ωB97M-V/SMD//B3LYP-D4 predicts that Zr–O bond cleavage by H₃PO₄ in the zirconium silicate cluster model Zr(OH)₃-OSi(OH)₃ in aqueous solution (explicit solvation by 3 further H2O, 1 mol dm⁻³ etchant, mechanism in which the metal first coordinates the new ligand) (remark: this method missed its lab check; the metal has fewer neighbors than in many solids, so may react far more easily than its film; the metal may hold too few waters; ωB97M-V's barriers on metals are below measured ones; forms with a further bridge, which can be much lower, were left out) has a free energy of activation ΔG_act (25 °C, max. rise from reactants or any prior minimum) of 51.0 kJ/mol and a common logarithm of the transition-state theory (TST) rate per bond per second in 1 molar etchant at 25 °C of 3.9.

ωB97M-V/C-PCM//B3LYP-D4 gives the Ge-Ge bond-breaking attack of H₂F₃⁻(aq) on the GeH₂(GeH₃)-GeH₃ cluster model of germanium (3 additional explicit water molecules, 1 M etchant, direct pathway without an adduct, not the lowest path found) (remark: this method missed its lab check; ωB97M-V's barriers for Ge and SiGe are far above those from measured etch rates) a free energy of activation ΔG_act (25 °C, max. rise from reactants or any prior minimum) of 163.9 kJ/mol.

PBE0-D3(BJ)/SMD//B3LYP-D4 predicts that the aqueous Si(GeH₃)₃-GeH₃ + OH⁻ reaction (Si–Ge cleavage, SiGe cluster model) (3 additional explicit water molecules, 1 M etchant, direct pathway without an adduct, not the lowest path found) (remark: this method missed its lab check; ωB97M-V's barriers for Ge and SiGe are far above those from measured etch rates) has a free energy of activation ΔG_act (25 °C, max. rise from reactants or any prior minimum) of 73.6 kJ/mol.

ωB97M-V/C-PCM//B3LYP-D4 gives hydrolytic Si–N scission by liquid H2O in a Si(NH₂)(OH)₂-NH₂ cluster representing silicon nitride (3 further explicit waters, in pure water, a second alternative to the lowest path found, associative path) (remark: this method missed its lab check; ωB97M-V's Si-N barriers are far below those from measured etch rates) a free energy of activation ΔG_act (25 °C, max. rise from reactants or any prior minimum) of 71.2 kJ/mol.